## Sn$_4$S$_2$TeSe [Pm]
rVV10 results
volume: 29.0 Å³ per atom